Task: estimate the SCAN result for AgAl (Pmmn).
Answer: calculated bandgap 0.00 eV